{"compound": "tetragonal LaOF(100)/tetragonal CuGaSe2(101) heterojunction, coincidence cell 2", "method": "r2SCAN+rVV10 with HSE06 band edges", "valence-band offset (film minus the substrate) [eV]": -2.02, "conduction-band offset (film minus the substrate) [eV]": 3.01}
{"compound": "tetragonal Pb2ZrTiO6(110) [perovskite (100)]/cubic MgS(100) heterojunction", "method": "r2SCAN+rVV10 with HSE06 band edges", "valence-band offset (film minus the substrate) [eV]": -0.774}
{"compound": "F-43m AlAs(110) on P-1 Ca2V2O7(001)", "method": "r2SCAN+rVV10 with HSE06 band edges", "valence-band offset (film minus the substrate) [eV]": 3.51, "conduction-band offset (film minus the substrate) [eV]": 0.976}
{"compound": "P21/c ZnAs2(010) on P-3m1 MgO2H2(0001)", "method": "r2SCAN+rVV10 with HSE06 band edges", "valence-band offset (film minus the substrate) [eV]": 0.410, "conduction-band offset (film minus the substrate) [eV]": -5.25}
{"compound": "hexagonal Si3N4(10-10)/monoclinic Ba2Bi2O5(100) heterojunction", "method": "r2SCAN+rVV10 with HSE06 band edges", "valence-band offset (film minus the substrate) [eV]": -0.284, "conduction-band offset (film minus the substrate) [eV]": 2.78}
{"compound": "P42/nmc ZrO2(100) on P-4m2 InGaSb2(100) [zincblende (110)]", "method": "r2SCAN+rVV10 with HSE06 band edges", "valence-band offset (film minus the substrate) [eV]": -3.84, "conduction-band offset (film minus the substrate) [eV]": 1.74}
{"compound": "orthorhombic PdF4(100)/hexagonal MoS2(0001) heterojunction", "method": "r2SCAN+rVV10 with HSE06 band edges", "valence-band offset (film minus the substrate) [eV]": -1.88, "conduction-band offset (film minus the substrate) [eV]": -0.372}
{"compound": "R-3m Ba3V2O8(01-12) on I-42d CuGaS2(101)", "method": "r2SCAN+rVV10 with HSE06 band edges", "valence-band offset (film minus the substrate) [eV]": -2.65, "conduction-band offset (film minus the substrate) [eV]": 0.512}